Simulation summary

We ran HSE06 on In on S's site in RbIn5S8 in C2/m (site 4i at 0.26 0 0.35) (remark: further charges may be stable) and found that its (+3/+1) CTL above the VBM is 1.64 eV, its (+3/+1) CTL below the CBM is 0.69 eV, its (+1/−1) CTL above the VBM is 2.30 eV, its (+1/−1) CTL below the CBM is 0.04 eV, its (−1/−3) CTL above the VBM is 2.30 eV and its (−1/−3) CTL below the CBM is 0.03 eV.